With RPBE on r2SCAN geometries, we obtain for a Ta_Ti center in orthorhombic titanium disilicide (Fddd) (chemical-potential range limited by precipitation of the pure elements or by vacancies forming spontaneously, without other compounds as competing phases) (remark: not checked against measurements) a solution energy of Ta under Ti-rich conditions, relative to bulk Ta of 0.12 eV and a solution energy of Ta under Si-rich conditions, relative to bulk Ta of -1.43 eV.

With HSE, we obtain for cubic Br3GaLa3 (Pm-3m) (r2SCAN-relaxed structure) (remark: without dispersion, so weakly bound layers or chains may lie too far apart) a Sharvin conductance per unit area through the (001) plane of 0.153 ×10¹⁵ S/m², a Sharvin conductance per unit area through the (110) plane of 0.153 ×10¹⁵ S/m² and a Sharvin conductance per unit area through the (111) plane of 0.153 ×10¹⁵ S/m².

Calculations on an In atom (bonded to 1 H at 1.75 Å, 2 O at 2.19 to 2.43 Å and 2 P at 2.51 to 2.58 Å; 0.9 Å into the InP from the interface) in a stack of HfO2-covered, indium-terminated InP(001) with HSE (remark: one small model of the interface) yield an IAO partial charge on In in the ground state of 0.56 e.

Calculations on a C atom (in a molecule with no bond to the surface; bonded to 3 H and C) of intact adsorbed HexSH on non-crystalline SiO2 carrying 4.1 OH per nm² of surface (adsorption density 0.69 nm⁻²) with r2SCAN ΔSCF on r2SCAN+rVV10 geometries (remark: its lab check passed, but had no case like this; one small patch, and a learned potential made the glass; the surface is metastable, as it has a lower form) yield a C 1s binding energy (referenced to the vacuum level of the adsorbate-free surface, calibrated to one measured line) of 289.57 eV.

With GGA-PBEsol, we obtain for Zn impurity at the bcc Mo Σ7 (321)[-111] symmetric tilt GB (one impurity atom per 0.93 nm²) (remark: only its sign in r2SCAN was checked against measurements) a Rice-Wang change in cleavage work per impurity atom (negative when embrittling), impurity at its minimum-energy site on either cleaved surface of -0.75 eV.

With rev-vdW-DF2, we obtain for the reaction CH3CH2OH* → CH2CH2OH* + H* on Ir(111) precovered with 11.6 F per nm² (1.03 nm² cell) (remark: this method missed its lab check on clean surfaces' barriers) a reaction barrier measured from the adsorbed reactant of 0.50 eV, a transition-state energy relative to the separately adsorbed products of 0.62 eV and a change in transition-state energy from the clean surface, with both energies relative to the gas of -1.50 eV.

Calculations on the isolated neutral B–Bi diatomic system (most stable electronic state found, plus sign indicates excess positive charge on the Bi side) with scalar-relativistic r2SCAN yield a dipole moment at R = 0.5 Å of -2.46 D, a dipole moment at R = 0.6 Å of -1.04 D, a dipole moment at R = 0.7 Å of -0.34 D, a dipole moment at R = 0.8 Å of 0.26 D, a dipole moment at R = 0.9 Å of 0.81 D and a dipole moment at R = 1 Å of 1.20 D.

Calculations on a Ga atom (bonded to 5 O; 3.93 Å from the defect) at interstitial H (charge -1; as a hydroxyl; nearest metals In at 2.5 Å, Ga at 2.6 Å, Ga at 2.7 Å, In at 2.8 Å and Ga at 2.9 Å) in InGaZnO4 in the amorphous state with r²SCAN (remark: not checked against measurements; a learned potential made the glass; metals trap two of the electrons, and in HSE06 such forms are almost never as stable as charge +1; without the cell's charged background, about 0.2 eV higher per unit of positive charge; with the core hole its sign may differ) yield a Ga 1s XPS binding energy shift (initial-state approximation) referenced to the mean of all Ga sites in the defect-free film of -0.15 eV and a defect-induced initial-state shift in the Ga 1s binding energy of the same atom of 0.10 eV.